DFT results

r2SCAN meta-GGA predicts that Nb4VMo (space group P-3m1) has an out-of-plane (c-axis) ρλ product of 6.016 10⁻¹⁶ Ω m². r2SCAN meta-GGA predicts that CaIn2Si2 (space group P-3m1) has an out-of-plane (c-axis) ρλ product of 101.9 10⁻¹⁶ Ω m². r2SCAN meta-GGA predicts that SrNi2P2 (space group I4/mmm) has an out-of-plane (c-axis) ρλ product of 25.71 10⁻¹⁶ Ω m². r2SCAN meta-GGA predicts that BaCuGa (space group P4/nmm) (remark: doubtful: it relaxed to a cell whose proportions differ from the given one's by over 8%) has an out-of-plane (c-axis) ρλ product of 23.68 10⁻¹⁶ Ω m². DFT (PBEsol) predicts that PtPdNi2Si2 (space group P4mm) (+1.6% uniaxial strain along [001]) has an out-of-plane (c-axis) ρλ product of 33.26 10⁻¹⁶ Ω m², a strain energy of 2.649 meV/atom and an applied uniaxial stress (σ > 0 for tension) of 4.110 GPa. r2SCAN meta-GGA gives Ag2LaZn3 (space group P6/mmm) an out-of-plane (c-axis) ρλ product of 13.39 10⁻¹⁶ Ω m². r2SCAN meta-GGA predicts that BaZn2AgGe (space group I4mm) (on the lattice of BaMg2AgGe) has an out-of-plane (c-axis) ρλ product of 21.62 10⁻¹⁶ Ω m². DFT (PBEsol) gives Sc2Sn (space group P6_3/mmc) (in the unit cell of Ti2Sn) an out-of-plane (c-axis) ρλ product of 5.029 10⁻¹⁶ Ω m². DFT (PBEsol) predicts that BaPtSi3 (space group I4mm) has an out-of-plane (c-axis) ρλ product of 21.84 10⁻¹⁶ Ω m². DFT (PBEsol) gives AgLaCu (space group P4/nmm) (remark: doubtful) an out-of-plane (c-axis) ρλ product of 16.75 10⁻¹⁶ Ω m². r2SCAN meta-GGA gives Ba3MgAg2 (space group P4/mmm) (in the unit cell of Ca3MgAg2) an out-of-plane (c-axis) ρλ product of 12.03 10⁻¹⁶ Ω m². r2SCAN meta-GGA predicts that Cu4BP (space group P4/mmm) has an out-of-plane (c-axis) ρλ product of 7.935 10⁻¹⁶ Ω m². DFT (PBEsol) gives TiRh2Li (space group P4/mmm) (remark: doubtful) an out-of-plane (c-axis) ρλ product of 9.172 10⁻¹⁶ Ω m². r2SCAN+rVV10 predicts that WPtCu (space group I4mm) has an out-of-plane (c-axis) ρλ product of 17.60 10⁻¹⁶ Ω m². DFT (PBEsol) predicts that Sr2Y (space group R-3m) has an out-of-plane (c-axis) ρλ product of 21.95 10⁻¹⁶ Ω m². r2SCAN meta-GGA predicts that CaCuGa2Ge (space group I4mm) has an out-of-plane (c-axis) ρλ product of 57.59 10⁻¹⁶ Ω m². r2SCAN meta-GGA predicts that MoCuNi2 (space group I4/mmm) has an out-of-plane (c-axis) ρλ product of 8.708 10⁻¹⁶ Ω m². r2SCAN meta-GGA predicts that Hf2ZrCN2 (space group I4/mmm) has an out-of-plane (c-axis) ρλ product of 21.83 10⁻¹⁶ Ω m². r2SCAN meta-GGA predicts that GaZn5 (space group P-3m1) has an out-of-plane (c-axis) ρλ product of 7.720 10⁻¹⁶ Ω m². r2SCAN meta-GGA gives BaPdSi3 (space group I4mm) an out-of-plane (c-axis) ρλ product of 23.83 10⁻¹⁶ Ω m². r2SCAN meta-GGA gives Nb2AlSb3 (space group P-4m2) an out-of-plane (c-axis) ρλ product of 80.71 10⁻¹⁶ Ω m². r2SCAN meta-GGA predicts that Ba3InO (space group Pm-3m) (+3% biaxial strain in the (001) plane, other dimensions held) has an out-of-plane (c-axis) ρλ product of 17.91 10⁻¹⁶ Ω m² and a direction-averaged in-plane stress σip (positive for tension) of 1.944 GPa. DFT (PBEsol) gives Y4AgCd (space group P4/mmm) (on the lattice of Y4AgIn) an out-of-plane (c-axis) ρλ product of 35.83 10⁻¹⁶ Ω m². r2SCAN meta-GGA predicts that Ti3InSi2 (space group P4/mmm) (in the unit cell of Ti3InAl2) has an out-of-plane (c-axis) ρλ product of 32.79 10⁻¹⁶ Ω m². DFT (PBEsol) predicts that TaAuZn4 (space group P6/mmm) has an out-of-plane (c-axis) ρλ product of 8.800 10⁻¹⁶ Ω m², a Hill-averaged Poisson ratio of 0.344, a polycrystalline longitudinal sound velocity of 4.122 km/s, a transverse sound velocity vt of the polycrystalline aggregate of 2.009 km/s and a Debye temperature ΘD from the average sound velocity of 273.1 K. DFT (PBEsol) predicts that LaRuZn (space group P-6m2) has an out-of-plane (c-axis) ρλ product of 17.43 10⁻¹⁶ Ω m². DFT (PBEsol) predicts that AuZn2Ga (space group P4/mmm) has an out-of-plane (c-axis) ρλ product of 11.49 10⁻¹⁶ Ω m². r2SCAN meta-GGA gives GaBNSb (space group P3m1) ((0001)-plane biaxial strain: +3.6%, cell clamped out of plane) (remark: doubtful) an out-of-plane (c-axis) ρλ product of 84.38 10⁻¹⁶ Ω m². r2SCAN meta-GGA gives LuAuSi (space group P6_3/mmc) (in the unit cell of LaAuSi) an out-of-plane (c-axis) ρλ product of 22.55 10⁻¹⁶ Ω m². DFT (PBEsol) predicts that CaCu2As2 (space group I4/mmm) has an out-of-plane (c-axis) ρλ product of 12.20 10⁻¹⁶ Ω m². r2SCAN meta-GGA predicts that Ag2Ni3In (space group R-3m) (on the lattice of Mg2Ni3In) has an out-of-plane (c-axis) ρλ product of 11.71 10⁻¹⁶ Ω m². DFT (PBEsol) gives Zr2AuGa (space group I4/mmm) an out-of-plane (c-axis) ρλ product of 15.71 10⁻¹⁶ Ω m², a Hill-averaged Poisson ratio of 0.383, a polycrystalline longitudinal sound velocity of 4.175 km/s, a transverse sound velocity vt of the polycrystalline aggregate of 1.817 km/s and a Debye temperature ΘD from the average sound velocity of 230.8 K.